First-principles data

- Hf atom inserted into amorphous W39Si23N38, largest interstitial voids as initial sites, relaxed, arithmetic mean over sites: PBEsol on r2SCAN geometries (remark: the same calculation in r2SCAN missed its lab check; a learned potential made the glass; the glass settled further at some sites; other atoms move most in some hops; some hops don't start from their lowest state; single hops understate the barrier to diffusion) energy barrier of the most facile single hop 2.01 eV
- an extra Zr atom in amorphous Ta40W35Si25, relaxed from the largest voids, mean over sites: RPBE on r2SCAN geometries (remark: the same calculation in r2SCAN missed its lab check; a learned potential made the glass; some hops don't start from their lowest state; other atoms move most in some hops; the glass settled further at some sites; single hops understate the barrier to diffusion) energy barrier of the most facile single hop 1.89 eV, saddle-point solution energy of the lowest-barrier hop vs. bulk Zr 3.15 eV
- V atom inserted into amorphous Ta2N, largest interstitial voids as initial sites, relaxed, arithmetic mean over sites: PBEsol on r2SCAN geometries (remark: the same calculation in r2SCAN missed its lab check; a learned potential made the glass; the glass settled further at some sites; single hops understate the barrier to diffusion) energy barrier of the most facile single hop 1.65 eV, saddle-point solution energy of the lowest-barrier hop vs. bulk V 1.10 eV
- V atom inserted into amorphous WSi2, largest interstitial voids as initial sites, relaxed, arithmetic mean over sites: r2SCAN (remark: this method missed its lab check; a learned potential made the glass; single hops understate the barrier to diffusion) energy barrier of the most facile single hop 1.36 eV, saddle-point solution energy of the lowest-barrier hop vs. bulk V 0.66 eV
- Au atom inserted into amorphous W36Si14N50, largest interstitial voids as initial sites, relaxed, arithmetic mean over sites: RPBE on r2SCAN geometries (remark: the same calculation in r2SCAN missed its lab check; a learned potential made the glass; other atoms move most in some hops; the glass settled further at some sites; single hops understate the barrier to diffusion) energy barrier of the most facile single hop 1.14 eV, saddle-point solution energy of the lowest-barrier hop vs. bulk Au 2.65 eV
- In atom inserted into amorphous Ir45Ta55, largest interstitial voids as initial sites, relaxed, arithmetic mean over sites: RPBE on r2SCAN geometries (remark: the same calculation in r2SCAN missed its lab check; a learned potential made the glass; single hops understate the barrier to diffusion) energy barrier of the most facile single hop 1.49 eV
- Si atom inserted into amorphous Ir45Ta55, largest interstitial voids as initial sites, relaxed, arithmetic mean over sites: r2SCAN (remark: this method missed its lab check; a learned potential made the glass; single hops understate the barrier to diffusion) energy barrier of the most facile single hop 1.31 eV
- Pt atom inserted into amorphous Ru37Ta37N26, largest interstitial voids as initial sites, relaxed, arithmetic mean over sites: PBEsol on r2SCAN geometries (remark: the same calculation in r2SCAN missed its lab check; a learned potential made the glass; single hops understate the barrier to diffusion) energy barrier of the most facile single hop 1.70 eV, saddle-point solution energy of the lowest-barrier hop vs. bulk Pt 1.81 eV
- Pd atom inserted into amorphous Ru46W28N26, largest interstitial voids as initial sites, relaxed, arithmetic mean over sites: r2SCAN (remark: this method missed its lab check; a learned potential made the glass; the glass settled further at some sites; single hops understate the barrier to diffusion) energy barrier of the most facile single hop 1.47 eV, saddle-point solution energy of the lowest-barrier hop vs. bulk Pd 1.95 eV
- Li atom inserted into amorphous TaB2, largest interstitial voids as initial sites, relaxed, arithmetic mean over sites: PBEsol on r2SCAN geometries (remark: the same calculation in r2SCAN missed its lab check; a learned potential made the glass; other atoms move most in some hops; the glass settled further at some sites; single hops understate the barrier to diffusion) energy barrier of the most facile single hop 2.45 eV, saddle-point solution energy of the lowest-barrier hop vs. bulk Li 2.16 eV
- Bi atom inserted into amorphous Ru80P20, largest interstitial voids as initial sites, relaxed, arithmetic mean over sites: RPBE on r2SCAN geometries (remark: the same calculation in r2SCAN missed its lab check; a learned potential made the glass; other atoms move most in some hops; single hops understate the barrier to diffusion) energy barrier of the most facile single hop 2.00 eV
- K atom inserted into amorphous Ru80P20, largest interstitial voids as initial sites, relaxed, arithmetic mean over sites: r2SCAN (remark: this method missed its lab check; a learned potential made the glass; a lower path may be missing; single hops understate the barrier to diffusion) energy barrier of the most facile single hop 1.95 eV
- Zn atom inserted into amorphous Ru50Ti50, largest interstitial voids as initial sites, relaxed, arithmetic mean over sites: PBEsol on r2SCAN geometries (remark: the same calculation in r2SCAN missed its lab check; a learned potential made the glass; some hops don't start from their lowest state; single hops understate the barrier to diffusion) energy barrier of the most facile single hop 1.05 eV
- Ti atom inserted into amorphous Ta39Al14N47, largest interstitial voids as initial sites, relaxed, arithmetic mean over sites: r2SCAN (remark: this method missed its lab check; a learned potential made the glass; some hops end in hardly any well; single hops understate the barrier to diffusion) energy barrier of the most facile single hop 1.53 eV, saddle-point solution energy of the lowest-barrier hop vs. bulk Ti 1.48 eV
- Sn atom inserted into amorphous Ir45Ta55, largest interstitial voids as initial sites, relaxed, arithmetic mean over sites: RPBE on r2SCAN geometries (remark: the same calculation in r2SCAN missed its lab check; a learned potential made the glass; other atoms move most in some hops; single hops understate the barrier to diffusion) energy barrier of the most facile single hop 1.49 eV
- Ag atom inserted into amorphous Ni55W45, largest interstitial voids as initial sites, relaxed, arithmetic mean over sites: PBEsol on r2SCAN geometries (remark: the same calculation in r2SCAN missed its lab check; a learned potential made the glass; other atoms move most in some hops; single hops understate the barrier to diffusion) energy barrier of the most facile single hop 1.80 eV
- Ge atom inserted into amorphous Ni55W45, largest interstitial voids as initial sites, relaxed, arithmetic mean over sites: PBEsol on r2SCAN geometries (remark: the same calculation in r2SCAN missed its lab check; a learned potential made the glass; other atoms move most in some hops; some hops end in hardly any well; single hops understate the barrier to diffusion) energy barrier of the most facile single hop 1.80 eV